DFT results

Task: estimate the HSE06 result for tetragonal MnTl2RbCl5 (I4/mcm).
Answer: sizes of the largest moments within atomic spheres (Mn) 4.32 μB

Q: What does r2SCAN give for Nb2CoSi2 (C2/m)?
A: The mean Bader charge (Nb) is 1.03 e, the mean Bader charge (Co) is -0.82 e and the mean Bader charge (Si) is -0.62 e.